DFT-PBEsol gives the band of the Hf-O stretch of OH bonded to Hf and Zr (one mode per cell) at the reacting site after the step O-H* + ZrCl4 → O-ZrCl3* + HCl on hydroxyl-terminated monoclinic HfO<sub>2</sub>(-111) with 2.3 terminal and 2.3 bridged OH per nm² (simulation cell of 1.3 nm²) (remark: such values missed their lab check in r2SCAN+rVV10; the product may have lower forms; less sure, as it couples to atoms that were held) a harmonic vibrational frequency of 425 cm-1. DFT-PBEsol predicts that the band of the antisymmetric C-H stretch of CH3 bonded to N (the lower in wavenumber of 2 such; 3 modes per cell) at the reacting site after the step O-SiMe3* + Sn(NMe2)4 → O-Sn(NMe2)3* + SiMe3(NMe2) (earlier: SiMe3(NMe2) binds at O-H and loses NMe2 as HNMe2) on α-cristobalite SiO<sub>2</sub>(101) slab bearing 4.9 single silanols (≡Si-OH) per square nanometer of surface (simulation cell of 1.6 nm²) (remark: such values missed their lab check in r2SCAN+rVV10; the product may have lower forms) has an intensity-weighted band centre (harmonic) of 2968 cm-1.